Compound & Space group & Theory & Result \\
\hline
ordered In₀.₅Ga₀.₅BN₂ & I-42m & PBEsol on HSE06 bands + spin-orbit coupling & basal-plane hole mobility at 300 K 90.34 cm²/Vs; c-axis hole mobility at 300 K 87.70 cm²/Vs; hole mobility parallel to the applied stress at 300 K 87.70 cm²/Vs; mean hole mobility transverse to the applied stress at 300 K 90.34 cm²/Vs \\
Al₂InP₂As & I-4m2 & PBEsol on HSE06 bands + spin-orbit coupling & basal-plane hole mobility at 300 K 237.6 cm²/Vs; c-axis hole mobility at 300 K 180.2 cm²/Vs; mean in-plane hole mobility at 300 K (plane of strain) 208.9 cm²/Vs; hole mobility perpendicular to the strained plane at 300 K 237.6 cm²/Vs \\